First-principles data

clean Ru(0001), reaction Ru(dmbd)(CO)3 → Ru(dmbd)(CO)2* + CO* (Ru(dmbd)(CO)3 = tricarbonyl(2,3-dimethylbutadiene)ruthenium) at a full inhibitor layer of (dimethylamino)trimethylsilane (bound by SiMe3(NMe2) → SiC5H14N* + ½ H2; 1.9 per nm²), simulation cell cross-section 1.57 nm²; r2SCAN+rVV10 (remark: not checked against measurements; from a constrained structure, not a true saddle; the inhibitors move aside, over an unknown barrier; the top may be a constrained point on the way into the layer); ΔE‡ relative to the separated reactants 0.67 eV
clean W(110), reaction [S]* + Mo(CO)6 → [S]Mo(CO)5* + CO at a full inhibitor layer of benzenethiol (bound by PhSH → C6H5* + S* + ½ H2; 2.0 per nm²), simulation cell cross-section 1.48 nm²; r2SCAN+rVV10 (remark: not checked against measurements; from a constrained structure, not a true saddle); ΔE‡ relative to the separated reactants -0.36 eV; energy barrier with respect to the adsorbed state 0.25 eV
a-SiO$_2$ with a surface OH coverage of 4.1 per nm², reaction O-H* + SiH(NMe2)3 → O-SiH(NMe2)2* + HNMe2 (SiH(NMe2)3 = tris(dimethylamino)silane) at a full inhibitor layer of (dimethylamino)trimethylsilane (bound by SiMe3(NMe2) + H* → SiC3H9* + C2H7N; 2.8 per nm²), simulation cell cross-section 1.45 nm²; rev-vdW-DF2//r2SCAN+rVV10 (remark: not checked against measurements; a higher saddle may lie on the way; an unconfirmed saddle; one patch of a glass that a learned potential made; the slab has a lower form); ΔE‡ relative to the separated reactants 1.68 eV; energy barrier with respect to the adsorbed state 2.24 eV; TS energy on the inhibited surface relative to that on the uninhibited surface, each at its best site 2.24 eV
amorphous Al2O3 with 7.2 OH per nm², reaction SiH3(nBu) → SiH2(nBu)* + H* (SiH3(nBu) = butylsilane), 1.11 nm² cell; r2SCAN+rVV10 (remark: this method missed its lab check on barriers; one patch of a glass that a learned potential made; the slab has a lower form); ΔE‡ relative to the separated reactants 0.18 eV
amorphous HfO2 with 6.7 OH per nm², reaction O-[C3H7Cl2Si]* + Hf(NMe2)4 → O-Hf(NMe2)3* + [C3H7Cl2Si]NMe2* (Hf(NMe2)4 = tetrakis(dimethylamido)hafnium) at a full inhibitor layer of trichloro(propyl)silane (bound by Si(nPr)Cl3 + H* → SiC3H7Cl2* + HCl; 2.5 per nm²), less one molecule per cell,, 1.19 nm² cell; HSE06-D3(BJ)//r2SCAN+rVV10 (remark: not checked against measurements; a higher saddle may lie on the way; an unconfirmed saddle; one patch of a glass that a learned potential made); ΔE‡ relative to the separated reactants -0.37 eV; energy barrier with respect to the adsorbed state 0.78 eV
a-Si$_3$N$_4$ slab terminated by NH$_2$ (4.3 nm⁻²) and NH (4.3 nm⁻²), reaction N-H* + Hf(NO3)4 → N-Hf(NO3)3* + HNO3 at a full inhibitor layer of acetylacetone (enol) (bound by Hacac + NH2* → C5H7O2* + NH3; 3.4 per nm²), simulation cell cross-section 1.16 nm²; HSE06-D3(BJ)//r2SCAN+rVV10 (remark: not checked against measurements; from a constrained structure, not a true saddle; its edge-sharing tetrahedra may be unusually reactive; one patch of a glass that a learned potential made; the slab has a lower form); ΔE‡ relative to the separated reactants 3.97 eV; energy barrier with respect to the adsorbed state 5.47 eV; TS energy on the inhibited surface relative to that on the uninhibited surface, each at its best site 4.76 eV
a-TiO$_2$ with a surface OH coverage of 4.1 per nm², reaction O-H* + Hf(NMe2)4 → O-Hf(NMe2)3* + HNMe2 (Hf(NMe2)4 = tetrakis(dimethylamido)hafnium) at a full inhibitor layer of butanethiol (bound by BuSH + OH* → C4H9S* + H2O; 2.7 per nm²), simulation cell cross-section 1.46 nm²; r2SCAN+rVV10 (remark: not checked against measurements; a lower path may exist; a surface atom is drawn up, over an unknown barrier; from a constrained structure, not a true saddle; one patch of a glass that a learned potential made; the top may be a constrained point on the way into the layer); ΔE‡ relative to the separated reactants -0.52 eV; TS energy on the inhibited surface relative to that on the uninhibited surface, each at its best site 1.67 eV
bare Mo(110), reaction ZnEt2 → ZnEt* + Et* (ZnEt2 = diethylzinc) at a full inhibitor layer of (dimethylamino)trimethylsilane (bound by SiMe3(NMe2) → SiC5H14N* + ½ H2; 2.0 per nm²), less one molecule per cell,, 1.54 nm² cell; optB88-vdW//r2SCAN+rVV10 (remark: not checked against measurements; from a constrained structure, not a true saddle); ΔE‡ relative to the separated reactants -1.91 eV; TS energy on the inhibited surface relative to that on the uninhibited surface, each at its best site -0.24 eV
bare (100) face of TiN, reaction [C2H5O]* + Ru(EtCp)2 → EtCp* + [C2H5O]Ru(EtCp) (Ru(EtCp)2 = bis(ethylcyclopentadienyl)ruthenium) at a full inhibitor layer of ethanol (bound by EtOH → C2H5O* + ½ H2; 6.7 per nm²), less one molecule per cell,, simulation cell cross-section 1.78 nm²; r2SCAN+rVV10 (remark: not checked against measurements; a lower path may exist; from a constrained structure, not a true saddle); ΔE‡ relative to the separated reactants 5.16 eV
hydroxylated monoclinic ZrO$_2$(-111) with 4.5 bridging OH nm⁻², reaction [C4H9O]* + Ru(tmm)(CO)3 → [C4H9O]Ru(tmm)(CO)2* + CO (Ru(tmm)(CO)3 = tricarbonyl(trimethylenemethane)ruthenium) at a full inhibitor layer of butanal (bound by butanal + H* → C4H9O*; 3.0 per nm²), simulation cell cross-section 1.33 nm²; r2SCAN+rVV10 (remark: not checked against measurements; an unconfirmed saddle); ΔE‡ relative to the separated reactants 1.50 eV; energy barrier with respect to the adsorbed state 2.09 eV